We ran r2SCAN on MnNi5S (P4/mmm) and found that its volume scaling exponent of the magnetic moment is 0.98 and its bulk modulus is 178 GPa.

When V5Ru6As (Immm, No. 71) is calculated with r2SCAN, the 3d orbital population per V atom (occupied states) is 3.8, the occupied V 3d band centre relative to E_F is -2.41 eV, the 4d orbital population per Ru atom (occupied states) is 7.3, the occupied Ru 4d band centre relative to E_F is -3.19 eV, the 4s orbital population per As atom (occupied states) is 1.5 and the occupied As 4s band centre relative to E_F is -12.95 eV.

When Mg3In2Sn2 (C2/m, No. 12) is calculated with r2SCAN, the average volume per atom is 26 A^3/atom.

We ran r2SCAN+U on FeAu2ScO6 (C2/c, No. 15) and found that its electric field gradient (EFG) V_zz at iron nuclei is -12.0 ×10²¹ V/m², its EFG asymmetry (Fe) is 0.68, its electric field gradient (EFG) V_zz at scandium nuclei is 8.96 ×10²¹ V/m², its EFG asymmetry (Sc) is 0.15, its Sc quadrupolar coupling constant C_Q (absolute value) is 47.7 MHz and its frequency of the uppermost Sc NQR line is 10.2 MHz.

When orthorhombic Mn2B (Fddd) is calculated with r2SCAN, the 3d orbital population per Mn atom (occupied states) is 5.8, the occupied Mn 3d band centre relative to E_F is -2.80 eV, the 2p orbital population per B atom (occupied states) is 2.7 and the occupied B 2p band centre relative to E_F is -4.91 eV.

When inverse Heusler Fe2NiAl is calculated with r2SCAN, the average Fe Bader charge is -0.32 e, the average Ni Bader charge is -1.14 e and the average Al Bader charge is 1.79 e.

When Tl2US2F2 (C2/m, No. 12) is calculated with r2SCAN+rVV10, the conduction-band effective mass along b is 0.47 m_e, the effective mass m_n* for electrons 13° away from the a axis is 0.52 m_e and the electron effective mass m_e* at 13° from the (001) normal is 2.8 m_e.

When MgRh5 (Cm, No. 8) is calculated with r2SCAN, the first-neighbor distance r(Mg–Rh) is 2.62 angstrom and the shortest Rh–Rh distance is 2.62 angstrom.

We ran r2SCAN on Sc2VIr5B2 (P4/mbm, No. 127) and found that its average Bader volume of Sc is 9.4 Å³, its average Bader volume of V is 9.3 Å³, its average Bader volume of Ir is 18.7 Å³ and its average Bader volume of B is 6.5 Å³.

We ran r2SCAN+rVV10 on K2Sn3Br8 (C2/m, No. 12) and found that its energy above hull (E_hull) is 57 meV per atom, its cohesive energy is 3.00 eV/atom, its ρ is 3.70 g cm⁻³ and its formation energy per atom including spin-orbit coupling is -1.141 eV/atom.

When Y2PtCu3Ge4 (P-4m2, No. 115) is calculated with r2SCAN, the maximum ρλ over the transport axes is 19.9 ×10⁻¹⁶ Ω m².

We ran r2SCAN on MgNiSn (P4/nmm) and found that its bare conduction-electron plasma energy E_p is 5.70 eV, its minimum principal-axis bare plasma energy ħω_p,min is 5.21 eV, its lowest volume plasmon energy E_p is 13.95 eV, its localized surface plasmon resonance quality factor −ε_1/ε_2 at 633 nm is 0.44, its absorptance averaged over the solar spectrum in the opaque limit is 40 % and its daylight transmittance of a 10 nm film is 51 %.

We ran r2SCAN on CrMnSb2 (P-3m1, No. 164) and found that its Mn quadrupolar coupling constant C_Q (absolute value) is 18.2 MHz, its frequency of the uppermost Mn NQR line is 5.45 MHz, its electric field gradient (EFG) V_zz at antimony nuclei is 1.45 ×10²¹ V/m², its EFG asymmetry (Sb) is 0.00, its Sb quadrupolar coupling constant C_Q (absolute value) is 19.0 MHz and its frequency of the uppermost Sb NQR line is 5.71 MHz.

When ScHf3Zr3N8 (R-3m) is calculated with r2SCAN, the ε″ (interband, 0.5 eV) is 1.6, the ε″ (interband, 0.75 eV) is 0.40, the ε″ (interband, 1 eV) is 0.21, the ε″ (interband, 1.25 eV) is 0.31, the ε″ (interband, 1.5 eV) is 0.46 and the ε″ (interband, 2 eV) is 2.8.

We ran r2SCAN on Ca2ScRh7As3 (I-4m2) and found that its maximum ρλ over the transport axes is 23.6 ×10⁻¹⁶ Ω m².

We ran r2SCAN+rVV10 shifted to the HSE06 gap on GaGeS3 (C2/m, No. 12) and found that its n(589 nm) at 20° from the a axis is 2.63, its real part of the refractive index for E ∥ b at 589 nm is 2.74 and its 589 nm refractive index for polarization 28° off the c-axis is 2.75.